Simulation summary

| Compound | Space group | Case | Functional | Remark | Result |
|---|---|---|---|---|---|
| trigonal LaInWO6 | P-31c, #163 | hole transport | r2SCAN with spin–orbit coupling | The holes are so heavy that they may hop rather than move in bands, which the calculation assumes | Seebeck coefficient at 900 K (doping 1e+18 per cm³) 886 μV/K; Seebeck coefficient at 900 K (doping 1e+19 per cm³) 688 μV/K; Seebeck coefficient at 900 K (doping 1e+20 per cm³) 490 μV/K; Seebeck coefficient at 900 K (doping 1e+21 per cm³) 293 μV/K |
| AgZn2InTe4 | I-42m | - | r2SCAN and r2SCAN+rVV10 | - | refractive indices for light polarised (across c) 2.944; refractive indices for light polarised (along c) 2.958 |
| kappa-aluminum fluoride | - | - | r²SCAN | without LO-TO splitting | top optical phonon 767 cm-1 |
| monoclinic Ca3Al2P4 | C2/c, #15 | - | HSE06 with spin–orbit coupling | - | undoped Seebeck coefficient with scattering by density of states (900 K) 676 μV/K |